monoclinic zirconia (P2$_1$/c, #14), Te$_{O}$ defect, charge -1, spin 1/2, on the O site with 3 Zr at a mean 2.09 Å, about C1 symmetry, nucleus: Zr with 7 O at 2.04 to 2.39 Å and 1 Te at 3.41 Å, 4.12 Å from the atom with the most spin by HSE (remark: not checked against measurements) → e²qQ/h (⁹¹Zr) 32.0 MHz, quadrupolar asymmetry parameter η$_Q$ 0.77
HZO (HfZrO$_4$) (Pc, #7), Ga$_{Hf}$–W$_{Hf}$ center, polar orthorhombic phase, Hf and Zr in alternate (001) planes, charge -2, spin 3/2, about C1 symmetry, nucleus: Zr with 7 O at 2.04 to 2.25 Å, 3.43 Å from the atom with the most spin by r2SCAN on HSE06 geometries (remark: not checked against measurements; the sign means little, as η is near 1) → e²qQ/h (⁹¹Zr) -14.6 MHz